First-principles data

- m-hafnium(IV) oxide, point defect O_i, charge -1, spin 1/2, about C1 symmetry, nucleus: Hf with 8 O at 2.05 to 2.32 Å, 2.18 Å from the atom with the most spin: DD-PBE0 on HSE06 geometries (remark: this charge is never the stable one; the isotropic part lacks core polarization) isotropic hyperfine coupling constant of ¹⁷⁷Hf -20.4 MHz, dipolar ¹⁷⁷Hf hyperfine coupling constant T (A∥ = a_iso + 2T) -0.64 MHz